trigonal Ga$_2$AlN$_3$ (#157) by GGA-PBEsol (remark: without LO-TO splitting) -> highest optical phonon frequency at Γ 696 cm⁻¹
orthorhombic LuSc$_2$InN$_4$ (#47) by r²SCAN (remark: without LO-TO splitting) -> highest optical phonon frequency at Γ 618 cm⁻¹
rhombohedral NiSnO$_3$ (#148), uniaxial [11-20] strain of -2.25% by HSE (remark: without LO-TO splitting) -> highest optical phonon frequency at Γ 658 cm⁻¹
rhombohedral MgCN$_2$ (#166), uniaxial [0001] strain of +2% by r²SCAN (remark: without LO-TO splitting) -> highest optical phonon frequency at Γ 2157 cm⁻¹
monoclinic La$_4$N$_2$S$_3$ (#15) by PET-OMAD-S (machine-learned potential) (remark: without LO-TO splitting) -> highest optical phonon frequency at Γ 483 cm⁻¹
orthorhombic ScInCdAl (#47) by HSE (remark: without LO-TO splitting) -> highest optical phonon frequency at Γ 252 cm⁻¹
tetragonal CaIrSn (#129), at 6 GPa by r²SCAN (remark: without LO-TO splitting) -> highest optical phonon frequency at Γ 236 cm⁻¹
trigonal Sn$_2$TiS$_3$Se$_3$ (#156) by r2SCAN+rVV10 (remark: without LO-TO splitting) -> highest optical phonon frequency at Γ 346 cm⁻¹
monoclinic Pb$_5$Se$_4$Te (#12), uniaxial [001] strain of +1.5% by GGA-PBEsol (remark: without LO-TO splitting) -> highest optical phonon frequency at Γ 133 cm⁻¹
monoclinic AgAlS$_2$ (#15) by GGA-PBEsol (remark: doubtful: it relaxed to a cell whose proportions differ from the given one's by over 8%; without LO-TO splitting) -> highest optical phonon frequency at Γ 495 cm⁻¹
Pd2B (P63/mmc) by HSE (remark: doubtful; without LO-TO splitting) -> highest optical phonon frequency at Γ 553 cm⁻¹
orthorhombic V$_5$Mo$_3$ (#25) by PET-OMat-S (machine-learned potential) (remark: without LO-TO splitting) -> highest optical phonon frequency at Γ 300 cm⁻¹